{"formula": "Al2B2N3As", "sg": "R3m, rhombohedral", "case": "keeping the Ga2B2N3As lattice", "xc": "r2SCAN meta-GGA", "near-Fermi-level density of states (DOS, window half-width ≈ 0.2 eV) [states/eV per atom]": 0.056}